{"compound": "TiReFeCo", "space_group": "P4mm, tetragonal", "method": "MACE-MPA-0 (machine-learned potential)", "remark": "doubtful: it relaxed to a cell whose proportions differ from the given one's by over 8%", "volume [Å³ per atom]": 13.1}